Simulation summary

BaCr2O8Zn in R-3, no. 148, neutral oxygen-site vacancy (2-fold site), periodic cell with 36 atoms by r2SCAN+rVV10 -> calculated gap between filled and empty levels 0.267 eV
Ga5Al3As2Sb6 in Pm, neutral Ga-on-Sb antisite (site 6 of 6), 32-atom cell by r2SCAN+rVV10 -> calculated gap between filled and empty levels 0.000 eV
ordered Sn0.0625Ge0.9375 in R3m, no. 160, neutral germanium-site vacancy (site 5 of 15), periodic cell with 48 atoms by GFN1-xTB (tight binding) -> calculated gap between filled and empty levels 0.000 eV
cubic Mg3N2, nitrogen-site germanium (site 2 of 2), substituted fraction x = 1/16 by DD-r2SCANH -> calculated gap between filled and empty levels 1.582 eV, net spin moment of the cell 1 μB, largest spin moment on one atom 0.272 μB
CuGeO3, neutral oxygen-site vacancy (site 2 of 3) in a sheet, periodic cell with 30 atoms by HSE (remark: not the ground state) -> calculated gap between filled and empty levels 1.847 eV, net spin moment of the cell 6 μB, largest spin moment on one atom 0.756 μB
chalcopyrite As2GeZn in I-42d, no. 122, germanium-site indium, substituted fraction x = 1/10 by LDA -> calculated gap between filled and empty levels 0.000 eV
AlLuNb2O8 in P1, no. 1, neutral niobium-site vacancy (5-fold site), periodic cell with 36 atoms by r²SCAN -> calculated gap between filled and empty levels 1.093 eV
AsIn7Sb6 in I-4m2, no. 119, neutral arsenic antisite on the indium site (site 2 of 4), periodic cell with 28 atoms by LDA -> calculated gap between filled and empty levels 0.000 eV
SbTe in P-3m1, no. 164, antimony-site cobalt (site 1 of 3), substituted fraction x = 1/18 by HSE -> calculated gap between filled and empty levels 0.000 eV
AlGa3In4Sb8 in Pm, no. 6 by optPBE-vdW (remark: doubtful: the k-points may have missed a band edge, or a crossing of bands) -> calculated gap between filled and empty levels 0.075 eV
Cr2GaO8Rb in C2/m, no. 12, chromium-site niobium, substituted fraction x = 1/6 by DSH -> calculated gap between filled and empty levels 4.795 eV, net spin moment of the cell 1 μB, largest spin moment on one atom 0.855 μB
BiRbSn in P6_3mc, no. 186, rubidium-site calcium, substituted fraction x = 1/8 by r2SCAN+rVV10 -> calculated gap between filled and empty levels 0.000 eV
chalcopyrite AgAlSe2, aluminum-site rhodium, substituted fraction x = 1/8 by DD-RSH-CAM -> calculated gap between filled and empty levels 0.000 eV, net spin moment of the cell 2 μB, largest spin moment on one atom 1.644 μB
LaSe2 in Pma2, no. 28, selenium-site chlorine (site 1 of 4), substituted fraction x = 1/16 by LDA -> calculated gap between filled and empty levels 0.000 eV
Ag4Hg3Se9Sn2 in P1, no. 1, mercury-site indium (site 1 of 3), substituted fraction x = 1/6 by HSE -> calculated gap between filled and empty levels 0.000 eV
CdO in P3m1, no. 156 by BEEF-vdW -> calculated gap between filled and empty levels 0.000 eV
TaIrCoAl in R3m, neutral H interstitial, 32-atom cell by GGA-PBEsol (remark: doubtful: the moment doesn't fit the electron count, so bands are partly filled on this k-mesh) -> calculated gap between filled and empty levels 0.000 eV
Al3Ga3InSb7 in P1, no. 1, neutral aluminum-site vacancy (site 3 of 3), periodic cell with 28 atoms by GGA-PBEsol -> calculated gap between filled and empty levels 0.000 eV
hexagonal WSi2 in P6222, Tl substituting for Si, 1 in 18 by HSE -> calculated gap between filled and empty levels 0.000 eV
β-HgS in F-43m, Co substituting for Hg, 1 in 16 by r²SCAN -> calculated gap between filled and empty levels 0.000 eV
3R-InSe by rev-vdW-DF2 -> calculated gap between filled and empty levels 0.152 eV
F3MgTl fluoroperovskite, thallium-site zinc, substituted fraction x = 1/8 by r2SCAN0 -> calculated gap between filled and empty levels 3.041 eV, net spin moment of the cell 1 μB, largest spin moment on one atom 0.352 μB
Li2MnF5 in C2/c, neutral F vacancy (next to 2 Li and 1 Mn), 32-atom cell by r2SCAN+rVV10 -> calculated gap between filled and empty levels 0.389 eV
Cu2ZnGeS2Se2 in Pmn21, I substituting for S (site 1 of 2), 25% I by SCAN -> calculated gap between filled and empty levels 0.000 eV